According to vdW-DF3-opt1, a (010)-oriented V2CuGa surface (P2_1/m, No. 11) (9.4-Å-thick slab) (remark: doubtful: it includes the strain energy of another functional's geometry) has a surface formation energy of 2.19 J m-2. At the EAM (force field) level, a (110)-oriented TiTaWAl surface (F-43m, No. 216) (4.5-Å-thick slab) shows a surface formation energy of 1.55 J m-2. At the DFT-PBEsol level, the (100) surface of SrGaAlSe4 (P4/nbm) (3.8 Å film) shows a surface formation energy of 0.28 J m-2. According to PBEsol+D3, a (110)-oriented Rb3BAs2 surface (C2/c, No. 15) (6.5-Å-thick slab) (remark: doubtful: it includes the strain energy of another functional's geometry) has a surface formation energy of 0.34 J m-2.